A top In atom (originally bonded to 6 F) carrying 1 acac (the surface has 1 F fewer) on InF$_3$ surface with (01-12) orientation (A = 1.17 nm² per surface cell) was studied in r²SCAN+rVV10, where its In Bader charge equals 2.21 e, its total ligand charge by Bader partitioning equals -0.61 e, its outward shift of the In atom equals -0.03 Å, its shortest In–surface bond length equals 2.05 Å and its remaining surface coordination of the In atom, ligands excluded equals 5.